First-principles data

Formula, Space group, System, Method, Density of states within about 0.4 eV of the Fermi level [states/eV per atom]
triclinic C4 Ge3 Si7, P1, "neutral lithium interstitial, 28-atom simulation cell", r²SCAN, 0.117
tetragonal Ni₅InP (nickel indium phosphide), P4/mmm, "cobalt replacing nickel (12-fold site), 1 in every 20 substituted", HSE, 0.244